Simulation summary

1. 4H-SiC (space group P6_3mc), (10-10)-oriented surface, slab thickness 10.7 Å, H-passivated: HSEsol CBM depth below vacuum 2.10 eV
2. HfTaSi2 (space group R-3m), (11-20) surface, 5.5 Å film: PET-OMat-S (machine-learned potential) surface energy 1.80 J/m^2
3. HfPtS4 (space group P2/m): PBE+D3(BJ) mean atomic volume 19.7 A^3/atom
4. MnP-type PtGe (space group Pnma), (100)-oriented surface, thickness t = 5.7 Å: DFT-PBE (remark: doubtful) density of states within about 0.2 eV of the Fermi energy 0.578 states/eV per atom
5. Ga2CO (space group P3m1), substitutional N impurity at the C site, 1 of 9 replaced: DFT-PBE density of states within about 0.4 eV of the Fermi energy 0.068 states/eV per atom
6. Cs2SiF6 (space group Fm-3m): DFT (LDA) electron effective mass 0.56 m0
7. Ga2NP (space group R3m), neutral P antisite on the N site, pure-element reservoirs, 28-atom supercell: DFT-PBEsol defect formation enthalpy ΔHf -0.45 eV
8. NbWS4 (space group Cm), ultrathin sheet, 1 ML: r2SCAN+rVV10 vacuum work function 6.06 eV